Simulation summary

Formula & Symmetry & System & Theory & Remark & Result \\
\hline
Co5Pd3 & Amm2 & - & r²SCAN & - & density of states within about 0.4 eV of the Fermi level 0.771 states/eV per atom; spin polarisation near the Fermi level -67.35 %; largest spin moment on one atom 2.097 μB; energy of mixing from Co and Pd in the P63/mmc structure 11.57 meV/atom \\
ordered Hf$_{4.5}$Ti$_{0.5}$In & #123 & neutral H interstitial, 24-site supercell & HISS & - & density of states within about 0.4 eV of the Fermi level 0.712 states/eV per atom \\
Sr$_{2}$ZrMnO$_{6}$ & #225 & - & DD-RSH-CAM & not the ground state & calculated band gap 3.84 eV \\
Zr2S3 & C2/m & - & BEEF-vdW & - & density of states within about 0.2 eV of the Fermi level 0.497 states/eV per atom \\